Computed values

* AgMgZn$_2$ (P4/mmm): r²SCAN V/N 16 A^3/atom
* Al$_3$N$_7$Sc$_4$ (R3m): PBEsol enthalpy of formation -1.7 eV/atom
* AuGaS2 (I-42m): TASK conduction-band effective mass 0.88 m_e
* Zr2N (P42/mnm): PBEsol (remark: without LO-TO splitting) highest optical phonon frequency at Γ 554 cm^-1